With revPBE, we obtain for rhombohedral MoWB4 [R3m, no. 160] (remark: doubtful: it includes the strain energy of another functional's geometry) a ΔHf of -0.4 eV per atom.
With PET-OMat-S (machine-learned potential), we obtain for hexagonal Y4AsPS3 [P-6m2, no. 187] a ΔHf of -1.6 eV per atom.
Calculations on monoclinic MoNbGe2Si2 [Pm, no. 6] with AM05 (remark: doubtful: it includes the strain energy of another functional's geometry) yield a ΔHf of -0.4 eV per atom.
Calculations on cubic BiLiPd2 [Fm-3m, no. 225] with SevenNet-l3i5 (machine-learned potential) yield a ΔHf of -0.4 eV per atom.